Calculated properties

Within detailed balance with unit sticking on RPBE//rev-vdW-DF2, CH3NH2 adsorbed on the Ru(0001) surface (remark: the same calculation in rev-vdW-DF2 missed its lab check on binding energies) is found to have a log10 of the thermal desorption rate constant k_des in s⁻¹ at 200 °C of 10.8, a log10 of the thermal desorption rate constant k_des in s⁻¹ at 300 °C of 11.7 and a log10 of the thermal desorption rate constant k_des in s⁻¹ at 400 °C of 12.4.
BH3 adsorbed on Mo(110) was studied in detailed balance with unit sticking on optB88-vdW//rev-vdW-DF2 (remark: the same calculation in rev-vdW-DF2 missed its lab check on binding energies), where its log10 of the thermal desorption rate constant k_des in s⁻¹ at 200 °C equals -12.8, its log10 of the thermal desorption rate constant k_des in s⁻¹ at 300 °C equals -7.6 and its log10 of the thermal desorption rate constant k_des in s⁻¹ at 400 °C equals -4.0.
Within detailed balance with unit sticking on rev-vdW-DF2, the ring species CH(SiCl3)CHCHCHCH adsorbed on hexagonal-phase MoSi2(10-11) with Si as the outermost layer (remark: this method missed its lab check on binding energies) is found to have a log10 of the thermal desorption rate constant k_des in s⁻¹ at 200 °C of 4.7, a log10 of the thermal desorption rate constant k_des in s⁻¹ at 300 °C of 7.1 and a log10 of the thermal desorption rate constant k_des in s⁻¹ at 400 °C of 8.8.
CH3CH2OH adsorbed on the Rh(111) surface was studied in detailed balance with unit sticking on optB88-vdW//rev-vdW-DF2 (remark: the same calculation in rev-vdW-DF2 missed its lab check on binding energies), where its log10 of the thermal desorption rate constant k_des in s⁻¹ at 200 °C equals 8.3, its log10 of the thermal desorption rate constant k_des in s⁻¹ at 300 °C equals 9.6 and its log10 of the thermal desorption rate constant k_des in s⁻¹ at 400 °C equals 10.5.
PF3/NiSi(111) with mixed Ni/Si termination was studied in detailed balance with unit sticking on optB88-vdW//rev-vdW-DF2 (remark: the same calculation in rev-vdW-DF2 missed its lab check on binding energies), where its log10 of the thermal desorption rate constant k_des in s⁻¹ at 200 °C equals 8.8, its log10 of the thermal desorption rate constant k_des in s⁻¹ at 300 °C equals 10.1 and its log10 of the thermal desorption rate constant k_des in s⁻¹ at 400 °C equals 10.9.